First-principles data

According to r2SCAN meta-GGA, Ba6Sr2RhAu (space group Fm-3m) has a cell volume per atom of 52 Å³ per atom.
At the r2SCAN meta-GGA level, TiVGa (space group P4/nmm) shows a cell volume per atom of 15 Å³ per atom.
At the r2SCAN meta-GGA level, ScFe6Ge4 (space group R-3m) shows a cell volume per atom of 14 Å³ per atom.
According to r2SCAN meta-GGA, Pa3N4Se (space group P4/mmm) has a cell volume per atom of 16 Å³ per atom.